| crystal | symmetry | case | functional | Seebeck coefficient S at T = 600 K and doping concentration 1e+18 cm⁻³ [uV/K] | Seebeck coefficient S at T = 600 K and doping concentration 1e+19 cm⁻³ [uV/K] | Seebeck coefficient S at T = 600 K and doping concentration 1e+20 cm⁻³ [uV/K] |
|---|---|---|---|---|---|---|
| BeSnN₂ | Pna2₁, No. 33 | conduction electrons | r²SCAN with spin–orbit coupling | -398 | -209 | -72 |